{"compound": "monoclinic As4P3Cl3", "space_group": "Pc", "system": "(001)-plane biaxial strain: +0.75%", "method": "PBE+D3(BJ)", "orientationally averaged effective hole mass (harmonic average) [m₀]": 1.605}
{"compound": "monoclinic ordered WS1.5Se0.5", "space_group": "Cm", "system": "P = 4 GPa", "method": "PBE+D3(BJ)", "orientationally averaged effective hole mass (harmonic average) [m₀]": 0.564}
{"compound": "RbLi2Sb", "space_group": "Fm-3m", "method": "r2SCAN", "orientationally averaged effective hole mass (harmonic average) [m₀]": 0.267}
{"compound": "trigonal MgZrCSe", "space_group": "P3m1", "method": "PBEsol", "remark": "doubtful", "orientationally averaged effective hole mass (harmonic average) [m₀]": 2.925}